Calculated properties

non-crystalline SiO$_{2}$ with 4.1 surface OH groups per square nanometer, reaction O-H* + Al(iBu)3 → O-Al(iBu)2* + isobutane (Al(iBu)3 = triisobutylaluminium), 1.45 nm² supercell; optB88-vdW//r²SCAN+rVV10 (remark: r2SCAN+rVV10 missed its lab check on barriers; one patch of a glass that a learned potential made; the adsorbed and transition states count from slightly different forms of the surface; the reference surface relaxed to a lower form; the slab has a lower form); activation energy E$_{a}$ referenced to the adsorbed state 0.44 eV
SiC (4H polytype, (0001) surface, one OH on every top Si), etch step (*C)3Si(OH) + HF(g) + HF(g) → (*C)2SiF(OH) + *CH + HF(g) (HF breaking the Si-C back bond, with a second HF as the proton's relay), 0.98 nm² surface cell; RPBE//r²SCAN+rVV10 (remark: r2SCAN+rVV10 missed its lab check on barriers; on the hexagonally stacked one of this polytype's two terraces); forward barrier from the adsorbed state 3.56 eV; ΔE‡ measured from the separated reactants 3.15 eV; reverse barrier from the adsorbed products 0.92 eV